| formula | space group | functional | result |
|---|---|---|---|
| YCo₉Al₂ | No. 127 | r²SCAN+SOC | magneto-crystalline anisotropy energy density K_MCA 0.24 MJ/m³; E_MCA 0.025 meV per magnetic atom; magnetocrystalline anisotropy field μ₀H_A 0.55 T; magnetic hardness parameter 0.50; theoretical (BH)_max 235 kJ/m³ |
| BaMn2Sn2 | I4/mmm | r²SCAN+SOC | magneto-crystalline anisotropy energy density K_MCA 0.62 MJ/m³; E_MCA 0.26 meV per magnetic atom |